Simulation summary

formula	symmetry	system	method	calculated band gap [eV]
ScInPbCl6	P312, no. 149	-	HSE06 hybrid DFT	4.3
MgCdZnSe3	P63mc	at 3 GPa	r2SCAN meta-GGA	1.7